First-principles data

Formula	Space group	Case	Method	Remark	Result
Ti2GaN MAX phase	-	bismuth incorporated on the titanium sublattice, 1 out of 16	r2SCAN meta-GGA	-	length of lattice vector a 3.021 Å; cell parameter along the c axis 13.62 Å; average of the 3 shortest interatomic distances from the doping site 2.674 Å; lattice volume change on a per-atom basis 4.415 %
ZrPd3	Pm-3m, No. 221	neutral palladium vacancy, 32-atom supercell, Pd-rich conditions	GGA-PBEsol	-	formation energy 2.46 eV
BiSbSeTe2	Cm, No. 8	two-dimensional crystal, number of layers: 1	MACE-MPA-0+D3(BJ) (machine-learned potential)	-	formation energy per atom -0.19 eV/atom
Mg5CrSi6O18	Imm2, No. 44	dopants close together	GGA-PBEsol	-	net magnetic moment of the simulation cell (spin only) 8 μB; largest on-site spin moment 3.206 μB; energy of the pair relative to the two isolated defects 0.016 eV
WAs2	C2/m, No. 12	vanadium incorporated on the tungsten sublattice, 1 out of 12	r2SCAN meta-GGA	-	energy of substitution -1.20 eV
Mo2Rh3Co3	P-6m2, No. 187	-	SOGGA	-	near-Fermi-level density of states (DOS, window half-width ≈ 0.4 eV) 0.872 states/eV per atom; spin polarisation in the vicinity of the Fermi level -3.27 %; largest on-site spin moment 0.718 μB
Sr2RuGa6	P-3, No. 147	zinc incorporated on the gallium sublattice, 1 out of 18	HSE06 hybrid DFT	-	near-Fermi-level density of states (DOS, window half-width ≈ 0.4 eV) 0.349 states/eV per atom
Ti4Fe3Pd	P4/mmm, No. 123	-	r²SCAN+rVV10	doubtful	near-Fermi-level density of states (DOS, window half-width ≈ 0.4 eV) 0.723 states/eV per atom; spin polarisation in the vicinity of the Fermi level -6.65 %; largest on-site spin moment 1.994 μB